{"compound": "baddeleyite (ZrO2)", "system": "F dopant on an O site next to a Ga dopant on a Zr site, charge -2, on the O site with 3 Zr at 2.05 to 2.16 Å", "method": "r2SCAN meta-GGA", "Bader charge of O (one atom 2.3 Å from the defect's centre) [e]": -1.29, "Bader charge of O (one atom 2.4 Å from the defect's centre) [e]": -1.28, "Bader charge of O (one atom 2.5 Å from the defect's centre) [e]": -1.32, "Bader charge of Zr (one atom 2.8 Å from the defect's centre) [e]": 2.67, "Bader charge of O (one atom 2.9 Å from the defect's centre) [e]": -1.33, "Bader charge of O (one atom 3.0 Å from the defect's centre) [e]": -1.32}
{"compound": "monoclinic Ga2O3", "system": "S dopant on an O site next to a Ga vacancy, charge -3, on the Ga site with 4 O at 1.84 to 1.87 Å, the Ga site with 4 O at 1.84 to 1.87 Å, the Ga site with 4 O at 1.84 to 1.87 Å and the O site with 3 Ga at 1.84 to 1.94 Å", "method": "r2SCAN meta-GGA", "Bader charge of O (one atom 3.4 Å from the defect's centre) [e]": -1.29, "Bader charge of O (mean over 2 atoms 3.9 Å from the defect's centre) [e]": -1.30, "Bader charge of Ga (mean over 2 atoms 5.5 Å from the defect's centre) [e]": 1.84, "Bader charge of O (one atom 5.5 Å from the defect's centre) [e]": -1.27}
{"compound": "(101) surface of α-cristobalite SiO2 with a single-silanol density of 4.9 nm⁻²", "system": "O atom (in C4H12NO3Si; bonded to O and C) of the adsorbed product of the step O-SiMe2(NMe2)* + O3 → O-SiMe(NMe2)(OOOMe)* (earlier: SiMe2(NMe2)2 binds at O-H and loses NMe2 as HNMe2), coverage 0.61 per nm²", "method": "r²SCAN on r²SCAN+rVV10 geometries", "remark": "the product may have lower forms", "Bader charge of O (ground state) [e]": -0.51}
{"compound": "bare Ta(110)", "system": "O atom (bonded to C; one of 2 alike) of intact adsorbed Mo(CO)6, coverage 0.81 per nm²", "method": "r²SCAN on r²SCAN+rVV10 geometries", "remark": "a charge-transfer final state, so the main line may lie higher", "Bader charge of O (with the core hole, counting its charge) [e]": -0.72, "adsorbate's gain of Bader electrons with the core hole (which overstates the charge transfer)": 0.86}
{"compound": "monoclinic HfO2", "space_group": "P2_1/c, no. 14", "system": "Nb dopant on a Hf site next to an Y dopant on a Hf site, charge 0", "method": "r2SCAN meta-GGA", "Bader charge of O (one atom 3.0 Å from the defect's centre, the higher in value of 2 sorts there) [e]": -1.26, "Bader charge of Hf (one atom 3.1 Å from the defect's centre) [e]": 2.64, "Bader charge of O (one atom 3.3 Å from the defect's centre) [e]": -1.36, "Bader charge of O (mean over 2 atoms 3.8 Å from the defect's centre) [e]": -1.35, "Bader charge of O (one atom 4.0 Å from the defect's centre) [e]": -1.31, "Bader charge of O (one atom 4.2 Å from the defect's centre) [e]": -1.35}
{"compound": "bare Si(111) reconstructed 2×2 with adatoms and rest atoms", "system": "O atom (bonded to H and C, and to Si of the surface) of intact adsorbed EtOH, coverage 0.65 per nm²", "method": "r²SCAN on r²SCAN+rVV10 geometries", "remark": "the real surface's full reconstruction is left out", "Bader charge of O (ground state) [e]": -1.28, "Bader charge of O (with the core hole, counting its charge) [e]": -1.03, "adsorbate's gain of Bader electrons with the core hole (which overstates the charge transfer)": 0.25}
{"compound": "wurtzite ZnO(10-10) bearing 11.9 F per nm² after fluorination", "system": "surface O atom (bonded to 3 Zn; 2.7 Å below the adsorbate-free surface's top heavy atom) beside intact adsorbed aniline, coverage 0.75 per nm²", "method": "r²SCAN on r²SCAN+rVV10 geometries", "remark": "the surface is metastable, as it has a lower form; a bond of the surface opens", "Bader charge of O (ground state) [e]": -1.24, "Bader charge of O (with the core hole, counting its charge) [e]": -0.77}
{"compound": "clean (0001) face of Al2O3 in the alpha phase", "system": "surface O atom (bonded to 3 Al, and to S of the adsorbate; 0.1 Å below the adsorbate-free surface's top heavy atom) beside adsorbed atomic S, coverage 0.73 per nm²", "method": "r²SCAN on r²SCAN+rVV10 geometries", "Bader charge of O (ground state) [e]": -1.37, "Bader charge of O (with the core hole, counting its charge) [e]": -0.85}
{"compound": "hexagonal La2O3", "system": "Ge dopant on a La site next to an O vacancy, charge -1, on the O site with 4 La at 2.37 to 2.45 Å, atom: O with 3 La at 2.29 to 2.33 Å, 3.3 Å from the defect", "method": "r2SCAN meta-GGA", "Bader charge of O (ground state) [e]": -1.34, "change in the Bader charge of O (from the perfect crystal) [e]": 0.03}
{"compound": "excess oxygen atom in a-Pd80Si20", "system": "in one cell, at the highest saddle of the easiest endless path, with nearby atoms Pd 2.04, Pd 2.04, Pd 2.08, Pd 2.25 Å away", "method": "r2SCAN meta-GGA", "remark": "a learned potential made the glass", "Bader charge of O [e]": -0.85, "rough partial volume of O [Å³]": 11.4, "largest displacement of a host atom (one of Pd) [Å]": 0.79}
{"compound": "amorphous HfO2 between Pt(111) electrodes", "system": "added O atom (bonded to 4 Pt at 2.00 to 2.07 Å; 2.9 Å into the electrode from the electrode's outer plane) at interstitial O (2.9 Å into the electrode from the electrode's outer plane) in a stack", "method": "r2SCAN meta-GGA", "remark": "one small model of the interface; the stack has a lower, rebuilt form; includes a wider rearrangement of the stack", "Bader charge of O (ground state) [e]": -0.81}
{"compound": "hydroxylated MgO(111) surface with 13.1 bridging OH groups per nm²", "system": "surface O atom (bonded to H and 2 Mg, and to Si of the adsorbate; donating an H bond to Cl; 0.3 Å above the adsorbate-free surface's top heavy atom; one of 2 alike) beside reacted SiH2Cl2 (split into SiH2 (on O) and 2 × Cl (with no bond to the surface)), coverage 1.09 per nm²", "method": "r²SCAN on r²SCAN+rVV10 geometries", "remark": "other products may be lower", "Bader charge of O (ground state) [e]": -1.56, "Bader charge of O (with the core hole, counting its charge) [e]": -0.92}
{"compound": "HfSiO4", "space_group": "I41/amd", "system": "Si on Hf's site next to a vacancy of O, charge -2", "method": "r2SCAN meta-GGA", "Bader charge of O (one atom 3.3 Å from the defect's centre) [e]": -1.49, "Bader charge of O (mean over 2 atoms 3.5 Å from the defect's centre) [e]": -1.48, "Bader charge of O (one atom 3.6 Å from the defect's centre) [e]": -1.46, "Bader charge of O (one atom 3.7 Å from the defect's centre) [e]": -1.48, "Bader charge of Hf (one atom 3.7 Å from the defect's centre) [e]": 2.72}
{"compound": "bixbyite In2O3", "space_group": "Ia-3, no. 206", "system": "Al dopant on an In site next to a Zr dopant on an In site, charge +1, on the In site with 6 O at 2.18 Å and the In site with 6 O at 2.13 to 2.23 Å", "method": "r2SCAN meta-GGA", "Bader charge of O (one atom 3.9 Å from the defect's centre) [e]": -1.32, "Bader charge of In (one atom 3.9 Å from the defect's centre) [e]": 1.94, "Bader charge of In (one atom 4.4 Å from the defect's centre) [e]": 1.92, "Bader charge of In (one atom 4.6 Å from the defect's centre) [e]": 1.92, "Bader charge of In (one atom 5.3 Å from the defect's centre) [e]": 1.94}
{"compound": "a-InGaZnO4 (6.9 OH/nm²)", "system": "surface O atom (bonded to Ga and In, and to Ti of the adsorbate; 0.4 Å below the adsorbate-free surface's top heavy atom) beside the adsorbed product of the step O-Ti(NMe2)3* + H2O → O-Ti(NMe2)2(OH)* + HNMe2 (earlier: Ti(NMe2)4 binds at O-H and loses NMe2 as HNMe2), coverage 0.86 per nm²", "method": "r²SCAN on r²SCAN+rVV10 geometries", "remark": "one small patch, and a learned potential made the glass; the surface is metastable, as it has a lower form; the product may have lower forms", "Bader charge of O (ground state) [e]": -1.25, "Bader charge of O (with the core hole, counting its charge) [e]": -0.78}
{"compound": "bare zinc-blende ZnS(110)", "system": "O atom (bonded to H and C, and to Zn of the surface; donating an H bond to S) of intact adsorbed EtOH, coverage 0.82 per nm²", "method": "r²SCAN on r²SCAN+rVV10 geometries", "Bader charge of O (ground state) [e]": -1.23, "Bader charge of O (with the core hole, counting its charge) [e]": -0.79, "adsorbate's gain of Bader electrons with the core hole (which overstates the charge transfer)": 0.19}